First-principles data

harmonic transition-state theory on rev-vdW-DF2 gives the decomposition of surface-bound CH3CHCH2 to surface-bound CH3CHCH and hydrogen adatom on Cu(111) (remark: this method missed its lab check on barriers) a log10 of the forward rate constant in s⁻¹ at 200 °C of 0.5, a log10 of the forward rate constant in s⁻¹ at 300 °C of 2.7, a log10 of the forward rate constant in s⁻¹ at 400 °C of 4.2, a log10 of the reverse rate constant in s⁻¹ at 300 °C, per site at unit coverages of 7.0 and a log10 γ at 300 °C, γ = reaction probability per gas-surface collision of -10.2.

B2GP-PLYP-D3(BJ)//ωB97X-D3(BJ) gives the gas-phase ion-pair formation e⁻ + SiPh(OMe)2 → SiPh(OMe)⁺ + OCH3⁻ + e⁻ (remark: not checked against measurements) a thermodynamic energy threshold E_thr at 0 K of 9.34 eV.

HSE06-D3(BJ)//r2SCAN+rVV10 gives the reaction Ni* + 2 Cl* + CH3CN(g) → Ni vacancy + NiCl2(CH3CN)(g) at a top Ni atom (originally bonded to 5 Cl) on NiCl2(10-14) surface (1.44 nm² cell) (remark: not checked against measurements) an overall energy of reaction per atom etched of 2.35 eV.

RPBE//r2SCAN+rVV10 gives the etch step *AlCl + *O + HF(g) + HF(g) → *AlCl-F + *O-H + HF(g) (HF splitting its H-F bond over AlCl and O, with a second HF as the proton's relay) on chlorinated α-Al2O3(0001), with 5.1 terminal Cl and 5.1 bridging OH per nm² (1.37 nm² cell) (remark: not checked against measurements; a higher saddle may lie on the way; the saddle covers only a later part of the step; the saddle covers only part of the step) an activation energy of the reverse reaction starting from the adsorbed products of 0.45 eV.

r2SCAN predicts that the C-In pair (C_i–In_Si) in Si (silicon) (charge -1, Cs symmetry, local vibrational mode: the highest of 3) has a harmonic isotopic shift Δν relative to ¹²C on ¹³C labeling of the defect's C atom of -36.1 1/cm.

PW6B95-D3(BJ)//ωB97X-D3(BJ) predicts that the gas-phase silylation WH2Cp2 + SiH4 → WH2(SiH3)Cp + CpH (remark: not checked against measurements; strong spin-orbit coupling is left out) has an enthalpy of the singlet transition state for step 1 of 2 relative to the separated reactants at 298 K of 180.1 kJ/mol.

LAK ΔSCF on r2SCAN geometries gives an O atom (neighbours Ga at 1.81 Å (which has 4 O), Ga at 1.86 Å (3 O), In at 2.39 Å (4 O); 3.21 Å from the defect) at an O vacancy holding one H (charge -1; as H on metal; the missing O was bonded to 2 Ga and 1 Zn; nearest metals Ga at 2.0 Å, Ga at 2.2 Å, In at 2.6 Å, Zn at 2.6 Å and Ga at 3.3 Å) in InGaZnO4 (amorphous, low density, 5.24 g/cm³) (remark: not checked against measurements; a learned potential made the glass; it may ionize in a larger cell; metals trap two of the electrons, and in HSE06 such forms are almost never as stable as charge +1; without the cell's charged background, about 0.2 eV higher per unit of positive charge) an O 1s core-level binding energy shift relative to the O average in the defect-free film of -0.78 eV.

r2SCAN + Boltzmann transport with a constant mean free path predicts that Ni1 Si3 Sr1 (I4mm, #107) (r2SCAN structure) (remark: this method missed its lab check; the bands' parts of the mean Hall coefficient nearly cancel, so unequal scattering could change even its sign) has a single-band carrier concentration at 295 K from the absolute value of the mean R_H of 5.56 ×10²² cm⁻³ and a ratio of Hall mobility to mean free path (in nm) at 295 K of 0.734 cm²/Vs.

r2SCAN on r2SCAN+rVV10 geometries gives a C atom (in C12H16HfN; bonded to 3 C and Hf; one of 2 alike) of the adsorbed product of the step O-Hf(MeCp)2(OMe)* + NH3 → O-Hf(MeCp)2(NH2)* + MeOH (earlier: Hf(MeCp)2Me(OMe) binds at O-H and loses Me as CH4) on low-cristobalite SiO2 (101) facet terminated by single silanols at 4.9/nm² (coverage 0.61 per nm²) (remark: the product may have lower forms) a ground-state QTAIM charge of C of -0.18 e, a Bader charge on C in the core-hole state, including the charge of the hole of -1.26 e, a Bader electrons gained by the adsorbate upon core-hole creation (overestimates the charge transfer) of 0.09 and a peak-to-peak variation of the initial-state carbon 1s shift among like atoms of 0.11 eV.

LAK on r2SCAN geometries gives an O atom (bonded to 1 In and 3 Zn; 3.46 Å from the defect) at interstitial H (charge +1; as a hydroxyl; nearest metals Zn at 2.5 Å, Zn at 2.6 Å, In at 2.6 Å, In at 2.6 Å and Zn at 2.8 Å) in amorphous In-Zn oxide (In:Zn = 1:2) (remark: such values missed their lab check; a learned potential made the glass) a ¹⁷O quadrupole coupling constant (C_Q) of 1.72 MHz.

r2SCAN with HSE06 band edges predicts that a Co atom occupying a Zr lattice site in ordered Hf0.5Zr0.5O2 (Cmmm, #65) (with the pure elements as reservoirs) (remark: not checked against measurements) has a formation energy with the Fermi level at midgap of 7.87 eV and a defect charge state q (E_F at midgap) of -2 e.

r2SCAN+rVV10 predicts that ZrO2 with the monoclinic P21/c structure and dual cation substitution by Y (6.25%) and Ta (6.25%) (clamped to the polar phase's (001) plane at +2% biaxial strain, in its own lowest orientation, one quasi-random Zr28Y2Ta2O64 cell) has an ECN of Y of 6.7, an average bond length l_av of Y of 2.252 Å, an ECN of Zr of 6.6, an average bond length l_av of Zr of 2.139 Å, an ECN of Ta of 6.5 and an average bond length l_av of Ta of 2.041 Å.

ωB97X-D3(BJ) predicts that gaseous Hf(NMe2)3(NEtMe)⁺ (doublet, cation of: tris(dimethylamido)(ethylmethylamido)hafnium) has a zero-point energy of 9.720 eV.

r2SCAN gives a free-standing 0.64 nm thick (001) film of TiSi2 (Fddd) (with a the shortest axis and c the longest, 3 atomic layers, with 5.1 N atoms/nm² adsorbed in an ordered layer on the top face, 300 K, current along [1-10]) (remark: not checked against measurements) a Sharvin conductance per unit width with E_F shifted by -0.2 eV of 3.16 G₀/nm, a Sharvin conductance per unit width with E_F shifted by -0.1 eV of 2.71 G₀/nm, a Sharvin conductance per unit width with E_F shifted by +0.1 eV of 2.92 G₀/nm and a Sharvin conductance per unit width with E_F shifted by +0.2 eV of 4.07 G₀/nm.

r2SCAN+rVV10 gives a Pca2_1 Hf0.5Zr0.5O2(001) ferroelectric capacitor with Si-terminated MoSi2(001) electrodes under short-circuit boundary conditions (8 cation planes thick, ordered alloy, tetragonal MoSi2 strained to fit the film, abrupt single-domain model, polarization counted from cubic fluorite, polarized from bottom to top, with one O vacancy in the outermost layer at the top interface, one per 53 Å², neutral cell, planes counted from the interface that the polarization points away from) (remark: not checked against measurements) a defect-induced band shift in cation layer 1 with respect to the Fermi level of -0.13 eV, a defect-induced band shift in cation layer 2 with respect to the Fermi level of -0.26 eV, a defect-induced band shift in cation layer 3 with respect to the Fermi level of -0.36 eV, a defect-induced band shift in cation layer 4 with respect to the Fermi level of -0.47 eV, a defect-induced band shift in cation layer 5 with respect to the Fermi level of -0.57 eV and a defect-induced band shift in cation layer 6 with respect to the Fermi level of -0.66 eV.

ωB97X-D3(BJ) predicts that gaseous FeCl(CO)4 (name: tetracarbonylchloroiron) has a zero-point energy of 0.945 eV.

r2SCAN predicts that an O atom (bonded to 2 In and 1 Zn at 1.97 to 2.26 Å) in a-In–Ga–Zn–O with cation ratio In:Ga:Zn = 3:1:1 (defect-free, quenched sample 2) (remark: such values missed their lab check; a learned potential made the glass) has a ¹⁷O quadrupole coupling constant (C_Q) of 3.47 MHz and a quadrupolar asymmetry of 0.43.

TASK on r2SCAN geometries predicts that Ga-substituted In2O3 (Ia-3, 6.25% of the In sublattice, dopant concentration 1.9×10²¹ cm⁻³) (periodic array of neutral dopants, site beside 6 O, at the undoped r2SCAN lattice, site symmetry -3, no spin-orbit coupling) (remark: not checked against measurements; another form is close in energy, and other methods may prefer it) has an energy separation of filled and empty bands in the doped crystal at the calculated k-points of 2.598 eV.

transition-state theory on r2SCAN+rVV10 (no better than guessing on published processes) predicts that the initial uptake of HfCl4 after the inhibitor benzotriazole (100 Pa; a layer with a one-molecule gap in each cell wherever it stays) on pristine W(110) compared to a-SiO2 with a surface OH density of 4.1 per nm² (precursor at 10 Pa) (remark: this method missed its lab check on sticking probabilities; first steps on ideal surfaces, not a film's selectivity; one patch of a glass that a learned potential made; the limits are for a further step that takes 1 s or no time; the slab has a lower form; this approach missed its lab check on selectivity; uptake on SiO2 may be too low; uptake on W(110) may be too high) has a lower bound on log10(r_uptake on W(110) / r_uptake on SiO2) at 250 °C of 0.0 and an upper end of the range of log10(rate on W(110) / rate on SiO2) for uptake at 250 °C of 1.7.

transition-state theory on optB88-vdW//r2SCAN+rVV10 predicts that diethylzinc adsorbed on a full inhibitor layer of (dimethylamino)trimethylsilane (bound by SiMe3(NMe2) → SiC5H14N* + ½ H2; 2.0 per nm²) on bare Mo(110) slab (1.54 nm² cell) (remark: not checked against measurements; the adsorbed precursor has a lower state, perhaps behind a barrier; the inhibitors move aside, over an unknown barrier; with estimated vibrations) has an Arrhenius activation energy of molecular desorption at 250 °C of 0.89 eV, a log10 of the molecular desorption rate constant in s⁻¹ at 150 °C of 6.3, a log10 of the molecular desorption rate constant in s⁻¹ at 250 °C of 8.4 and a log10 of the molecular desorption rate constant in s⁻¹ at 350 °C of 9.8.

a collision-limit estimate on PBE0-D3(BJ) predicts that the gas-phase reaction Se(OMe)2 → Se(OMe) + OMe (remark: not checked against measurements) has an upper-bound log10 k(p→∞) at 200 °C, with k in s⁻¹ of -6.0, an upper-bound log10 k(p→∞) at 300 °C, with k in s⁻¹ of -1.7 and an upper-bound log10 k(p→∞) at 400 °C, with k in s⁻¹ of 1.4.

optB88-vdW//r2SCAN+rVV10 predicts that the reaction N-H* + Ru(tmm)(CO)3 → N-Ru(CO)3(tmm·H)* (Ru(tmm)(CO)3 = tricarbonyl(trimethylenemethane)ruthenium) at a full inhibitor layer of CF3COOH (bound by CF3COOH + NH2* → C2O2F3* + NH3; 3.4 per nm²), less one molecule per cell, on amorphous Si3N4 with surface densities of 4.3 NH2 and 4.3 NH per nm² (1.16 nm² cell) (remark: not checked against measurements; from a constrained structure, not a true saddle; its edge-sharing tetrahedra may be unusually reactive; one patch of a glass that a learned potential made; the slab has a lower form; the true top may be higher) has a transition-state energy relative to the separated reactants of 0.24 eV, a transition-state energy relative to the adsorbed state of 1.17 eV and a ΔE‡ shift of the TS level by the inhibitor (inhibited − uninhibited, best site on each) of 0.11 eV.

DD-r2SCAN gives a Tc atom occupying a Hf lattice site in monoclinic hafnium oxide (net spin 1 μB at charge +2 and 2 μB at charge +1) (remark: such values missed their lab check) a vertical emission energy for radiative capture of an electron by the defect in charge state +2 of 4.29 eV and a Franck-Condon photoionization energy for electron release from charge +1 of 6.27 eV.

RPBE//rev-vdW-DF2 predicts that the elementary step CH3CH* + * → CH3* + CH* on Ru(10-15) has an E_a from the adsorbed reactant of 0.98 eV.